Computed values

Crystal; Symmetry; Case; Functional; Remark; Surface energy [J/m2]
ordered AlP0.5As0.5; #160; (11-20) slab, 17.7 Å film; PBEsol; -; 0.89
tetragonal BaO2; -; (001) slab, 6.8 Å film; MACE-MPA-0 (machine-learned potential); -; 0.37
B1 LaP; -; (001) slab, 12.1 Å film; PET-OMat-S (machine-learned potential); -; 0.59
Zn3SSeTe; P3m1; (11-20) surface, 4.1 Å film; PBEsol; doubtful: it includes the strain energy of another functional's geometry; 0.27
NbSi6Ta2; #21; (001) slab, 6.6 Å film; PET-OMAD-S (machine-learned potential); -; 2.31
ordered Sr0.25Ca0.75O; #166; (11-20) slab, 5.2 Å film; rigid-ion Morse (force field); -; 1.33
AlCuNi; #156; (11-20) slab, 6.7 Å film; r2SCAN; doubtful: it includes the strain energy of another functional's geometry; 1.78
BFe; #63; (001) slab, 5.9 Å film; PBEsol; -; 3.47
PtSSn; #198; (001) slab, 12.2 Å film; MACE-MPA-0+D3(BJ) (machine-learned potential); -; 1.08
phenacite-type Ge3N4; -; (0001) slab, 7.8 Å film; LDA; doubtful: it includes the strain energy of another functional's geometry; 2.33
Si6Ta2W; #21; (001) slab, 19.6 Å film; PBE; doubtful: it includes the strain energy of another functional's geometry; 2.25
Sr2ZnWO6; P21/c; (010) surface, 5.7 Å film; PBE; -; 0.75
Zn3S2Se; Imm2; (100) surface, 7.7 Å film; PBEsol; -; 0.48
Al2NiZnZr2; #12; (010) slab, 3.8 Å film; PBEsol; -; 1.82
AuIn2Sn2; C2/m; (001) surface, 6.4 Å film; PET-OMAD-S (machine-learned potential); -; 0.37
ClNTi2; #187; (11-20) slab, 7.5 Å film; LDA; doubtful: it includes the strain energy of another functional's geometry; 1.50
rhombohedral Ni3S2; -; (10-11) slab, 8.1 Å film; PET-OMat-S (machine-learned potential); -; 0.70
ordered Ga0.5Al0.5As; #156; (11-20) slab, 12.0 Å film; SevenNet-l3i5 (machine-learned potential); -; 0.56
MnP-type PdSi; -; (010) slab, 6.9 Å film; PBE; doubtful: it includes the strain energy of another functional's geometry; 1.38
O3Pb2; #63; (010) slab, 11.1 Å film; vdW-DF2; doubtful: it includes the strain energy of another functional's geometry; 0.66
Co2HgTi; #225; (110) slab, 6.4 Å film; r2SCAN; -; 1.83
GaAlO3; R-3; (11-20) surface, 9.9 Å film; PBE; -; 1.56
BiS2; #12; (001) slab, 13.2 Å film; PBEsol; -; 0.21
NiPtRu2; #156; (11-20) slab, 4.0 Å film; LDA; doubtful: it includes the strain energy of another functional's geometry; 3.41
PtSSi; #198; (001) slab, 11.7 Å film; MACE-MPA-0 (machine-learned potential); -; 0.88
Cs2NiO2; #139; (110) slab, 12.3 Å film; PBEsol; -; 0.15
antifluorite GeMg2; #225; (311) slab, 17.3 Å film; LDA; doubtful: it includes the strain energy of another functional's geometry; 1.26
AsBeNa; #194; (11-20) slab, 9.6 Å film; PBE; -; 0.99
Au3Cr; #221; (111) slab, 7.0 Å film; SevenNet-0 (machine-learned potential); -; 0.75
Ga3NSb2; I-4m2; (100) surface, 5.8 Å film; r2SCAN; -; 0.41
LaO2Rb; #166; (11-20) slab, 7.5 Å film; CHGNet 0.3.0 (machine-learned potential); -; 0.51
CNNb2; #156; (11-20) slab, 9.9 Å film; vdW-DF-C09; doubtful: it includes the strain energy of another functional's geometry; 1.89